Computed values

We ran PBEsol ΔSCF on r²SCAN+rVV10 geometries on a surface Co atom (bonded to 9 Co, and to Zr of the adsorbate; 0.2 Å below the adsorbate-free surface's top heavy atom) beside intact adsorbed ZrCl4 on pristine Co(0001) (coverage 1.19 per nm²) (remark: its lab check passed, but had no case like this; about the mean of a spin-split line) and found that its Co 2p3/2 BE shift from the substrate signal is 0.07 eV.

When a Co atom (bonded to N and 3 C) of intact adsorbed Co(CO)3(NO) on pristine Rh(111) (coverage 1.01 per nm²) is calculated with PBEsol ΔSCF on r²SCAN+rVV10 geometries (remark: not checked against measurements; at best metastable, as a reacted form is lower; less sure for a transition metal in a compound), the Co 2p3/2 CLS after adding the surface's pre-adsorption work function (ref. Co bonded to N and 3 C in Co(CO)3(NO) gas) is -3.27 eV.